Computed values

Ge$_2$PbSn (space group R3m), (11$\bar{2}$0) face, film thickness 8.9 Å by DFT-LDA => surface energy σ 0.8 J m-2
zinc-blende InP (space group F-43m) by DFT-LDA => calculated minimum direct band gap 0.630 eV; vs experiment: band gap 1.3 eV (p-type)
TiMo2ReS8 (space group Pmm2), Se substituting for S (next to 2 Mo and 1 Ti), 1 in 16 by PBE+D3(BJ) => energy of substitution 0.5 eV
BiNbTe4 (space group Pmn21) by DFT (PBEsol) => density of electronic states g(E) within roughly 0.4 eV on either side of the Fermi level 0.470 states/eV per atom
InN$_2$Y (space group Imm2), $\mathrm{Cd_{Y}}$ (site 3 of 4), 1 out of 8 by DFT (PBE) => energy of substitution 5.4 eV
In3GaAlSb5 (space group #160), Pb at the In position (site 2 of 3), 1 of 12 replaced by r2SCAN+rVV10 (remark: doubtful: it includes the strain energy of another functional's geometry) => energy of substitution 1.1 eV
Bi$_4$PbTe$_7$ (space group P$\bar{3}$m1), $\mathrm{Pb_{i}}^{0}$, 36-site supercell, all Δμ = 0 relative to the elemental phases by MACE-MPA-0 (machine-learned potential) (remark: doubtful: it includes the strain energy of another functional's geometry) => formation energy 0.8 eV
AlGa$_2$Li$_3$S$_6$ (space group C2), sheet, 3L by PBE+D3 (remark: doubtful: it includes the strain energy of another functional's geometry) => cleavage energy 0.3 J m-2
HfReS$_2$Se$_2$ (space group P$\bar{6}$m2), $\mathrm{V_{Se}}^{0}$, 24-site supercell, all Δμ = 0 relative to the elemental phases by PET-OMat-S (machine-learned potential) (remark: doubtful: it includes the strain energy of another functional's geometry) => formation energy 1.9 eV
HfS$_4$Ti (space group P2/m) by r2SCAN+D3(BJ) (remark: doubtful) => electron effective mass 0.65 mₑ
F$_4$KY (space group R$\bar{3}$m), (11$\bar{2}$0) face, film thickness 10.1 Å by r2SCAN+SOC => surface energy σ 0.5 J m-2
O$_6$Pb$_2$TiZr (space group Pm) by HSEsol => calculated largest energy gap near the Fermi level 3.643 eV, calculated energy gap between occupied and unoccupied states 3.643 eV
Co$_3$MoNi$_3$Ta (space group Amm2) by DFT (PBEsol) => unit cell dimension a 4.095 Å, b 5.080 Å, length of lattice vector c 8.805 Å
Al$_3$AsGa$_2$P$_4$ (space group R3m) by PET-OMAD-S (machine-learned potential) => average volume per atom 21 Å^3/atom
Hf$_3$N$_8$Si$_3$ (space group C2) by DFT (PBE) (remark: doubtful: it includes the strain energy of another functional's geometry) => heat of formation -1.3 eV per atom
Nb, (110) film, t ≈ 9 Å, outermost Nb atoms replaced with Au by WC => electron work function 4.7 eV
BaTl$_2$ (space group P6$_3$/mmc), (10$\bar{1}$0) face, film thickness 9.1 Å by DFT (PBEsol) => mean distance to the closest neighbouring atom 3.292 Å, height difference between the highest and lowest nuclei in the film 7.944 Å, shortest nearest-neighbor distance 3.166 Å
Ga$_2$InN$_3$ (space group Cmc2$_1$), (100) face, film thickness 14.9 Å by HSE06@PBE => calculated minimum direct band gap 2.283 eV
HfTi2N3 (space group P-3m1) by DFT (PBEsol) => elastic constant C$_{33}$ 490.4 GPa, elastic constant C$_{44}$ 217.3 GPa
Pb$_2$SSe (space group R$\bar{3}$m), (11$\bar{2}$0) face, film thickness 4.2 Å by SevenNet-0 (machine-learned potential) => surface energy σ 0.2 J m-2
Ga3AlP4 (space group P3m1), neutral Ga-on-Al antisite, 32-atom cell by PBE+D3(BJ) => calculated largest energy gap near the Fermi level 1.368 eV, calculated energy gap between occupied and unoccupied states 1.368 eV
L12 PdAu3 (space group Pm-3m) by PET-MAD-S 1.6 (machine-learned potential) => Θ$_D$ (elastic) 170.4 K
As$_3$Ga$_2$In (space group Imm2), (010) face, film thickness 12.5 Å by WC => EA 4.2 eV
CuPt-ordered GaInSb$_2$, (11$\bar{2}$0) face, film thickness 8.9 Å by DFT-LDA => calculated minimum direct band gap 0.853 eV; vs experiment: bulk Ga0.5In0.5Sb (alloy, F-43m): band gap 0.34 eV